Task: estimate the transition-state theory on r²SCAN+rVV10 result for (2,4-dimethylpentadienyl)(ethylcyclopentadienyl)ruthenium adsorbed on a full inhibitor layer of bis(dimethylamino)dimethylsilane (bound by SiMe2(NMe2)2 + H* → SiC4H12N* + C2H7N; 0.7 per nm²) on methylated amorphous SiO2 with 2.8 Si-CH3/nm² and 1.4 OH/nm² (model of SiOCH) (1.45 nm² supercell) (remark: not checked against measurements; one patch of a glass that a learned potential made; the slab may have a lower form; with estimated vibrations).
Answer: Arrhenius desorption activation energy of the intact molecule at 250 °C 0.62 eV, log10(ν_des / s⁻¹) for desorption of the intact molecule at 250 °C 18.9, lg(k_des/s⁻¹), molecular desorption, T = 150 °C 11.5 and lg(k_des/s⁻¹), molecular desorption, T = 250 °C 12.9